DFT results

r2SCAN meta-GGA predicts that Be8BiPbSi8Zr9 [No. 156] has an E_form of -0.71 eV/atom.
DFT-LDA predicts that C8Ge2W2Zr7 [No. 194] has an E_form of -0.68 eV/atom.
r2SCAN+rVV10 gives BaCdSe4Si [No. 43] an E_form of -1.19 eV/atom.
r2SCAN+rVV10 gives beta-indium(III) selenide [No. 166] an E_form of -0.66 eV/atom. In experiments on In2Se3 (phase not stated), the formation enthalpy is -326.4 kJ/mol (298.15 K).
r2SCAN+rVV10 gives RbBe2I5 [P31m] an E_form of -0.92 eV/atom.
revTPSS predicts that Mo2N [P4/nmm] has an E_form of -0.29 eV/atom. As measured, Mo2N (phase not stated) has a formation enthalpy of -19.5 kcal/mol (298 K).
r2SCAN meta-GGA predicts that Ge2SbTeTi2 [No. 129] has an E_form of -0.53 eV/atom.
r2SCAN meta-GGA gives GeO16Sn8Ti3 [No. 21] an E_form of -2.03 eV/atom.
r2SCANh gives CeO48PoSr23Te7 [No. 2] an E_form of -2.54 eV/atom.
r2SCAN meta-GGA gives CsO8Pd2Rh2 [No. 63] an E_form of -0.88 eV/atom.
r2SCAN+rVV10 gives Sn2Nb2O7 [Cc] an E_form of -2.34 eV/atom.
r2SCAN meta-GGA gives Co2O35Sc2Sr15Ti6 [No. 1] an E_form of -3.10 eV/atom.